DFT results

[r2SCAN+rVV10 shifted to the HSE06 gap] triclinic C10H15ClN4OSZn in P-1, triclinic: principal refractive index at 589 nm (26° from a) = 1.62, index of refraction at 589 nm for light polarized 28° from the c-axis = 1.93, refractive index n at 41° from [010] (λ = 589 nm) = 2.54
[r2SCAN+rVV10 shifted to the HSE06 gap] orthorhombic BeGeBr4 in Cmcm, orthorhombic: n (E ∥ a, λ = 589 nm) = 2.32, refractive index along the b axis at 589 nm = 2.09, index of refraction for c-polarized light (589 nm) = 2.08
[r2SCAN+rVV10 shifted to the HSE06 gap] tetragonal Sr8As5Br in I-4, tetragonal: ordinary-ray index of refraction at a wavelength of 589 nm = 3.33, index of refraction for c-polarized light (589 nm) = 3.52
[r2SCAN+rVV10 shifted to the HSE06 gap] Cs4AcO4 in C2/m: index of refraction at 589 nm for light polarized 51° from the c-axis = 0.52, refractive index along the b axis at 589 nm = 1.82, principal refractive index at 589 nm (18° from a) = 1.83
[r2SCAN+rVV10 shifted to the HSE06 gap] monoclinic Cs2Ge2S5 in C2/c, monoclinic: principal refractive index at 589 nm (34° from a) = 2.11, refractive index along the b axis at 589 nm = 2.12, index of refraction at 589 nm for light polarized 52° from the c-axis = 2.13
[r2SCAN+rVV10 shifted to the HSE06 gap] K4TlBr5 in I4/m: ordinary-ray index of refraction at a wavelength of 589 nm = 1.77, index of refraction for c-polarized light (589 nm) = 1.81
[r2SCAN+rVV10 shifted to the HSE06 gap] InBrCl4 in C2/c: refractive index along the b axis at 589 nm = 1.68, index of refraction at 589 nm for light polarized 16° from the c-axis = 1.69, principal refractive index at 589 nm (23° from a) = 2.26
[r2SCAN shifted to the HSE06 gap] orthorhombic CaLaCuS3 (calcium lanthanum copper sulfide) in Pnma, orthorhombic: n (E ∥ a, λ = 589 nm) = 2.83, refractive index along the b axis at 589 nm = 2.78, index of refraction for c-polarized light (589 nm) = 2.82
[r2SCAN+U shifted to the HSE06 gap] Cr2O3 in R-3c: ordinary-ray index of refraction at a wavelength of 589 nm = 2.32, index of refraction for c-polarized light (589 nm) = 2.35 [experiment: refractive index 2.5 (trigonal, in the basal plane), refractive index 2.5 (corundum, at 589 nm, along c)]
[r2SCAN+rVV10 shifted to the HSE06 gap] orthorhombic RbPaSnS4 (rubidium protactinium tin sulfide) in Imma, orthorhombic: n (E ∥ a, λ = 589 nm) = 2.81, refractive index along the b axis at 589 nm = 2.83, index of refraction for c-polarized light (589 nm) = 2.81
[r2SCAN shifted to the HSE06 gap] monoclinic Eu3B2O6F3 in C2/c, monoclinic: principal refractive index at 589 nm (10° from a) = 1.95, refractive index along the b axis at 589 nm = 1.97, 589 nm index of refraction with vibration direction nearly normal to (001) = 2.30
[r2SCAN shifted to the HSE06 gap + spin-orbit coupling] KAtF2 in R-3m: ordinary-ray index of refraction at a wavelength of 589 nm = 1.70, index of refraction for c-polarized light (589 nm) = 1.77
[r2SCAN+rVV10 shifted to the HSE06 gap] monoclinic ReCs2I4Br2 in C2/m, monoclinic: principal refractive index at 589 nm (27° from a) = 2.24, index of refraction at 589 nm for light polarized 42° from the c-axis = 2.40, refractive index along the b axis at 589 nm = 2.53
[r2SCAN shifted to the HSE06 gap] tetragonal Cu2ErPrO2S2 in P4mm, tetragonal: ordinary-ray index of refraction at a wavelength of 589 nm = 2.69, index of refraction for c-polarized light (589 nm) = 2.54
[r2SCAN+rVV10 shifted to the HSE06 gap] orthorhombic ordered BaTe0.5S0.5 in Pmmn, orthorhombic: n (E ∥ a, λ = 589 nm) = 2.42, refractive index along the b axis at 589 nm = 2.41, index of refraction for c-polarized light (589 nm) = 2.41
[r2SCAN+rVV10 shifted to the HSE06 gap] tetragonal K2SrSnTe4 (potassium strontium tin telluride) in I-42m, tetragonal: ordinary-ray index of refraction at a wavelength of 589 nm = 2.92, index of refraction for c-polarized light (589 nm) = 2.99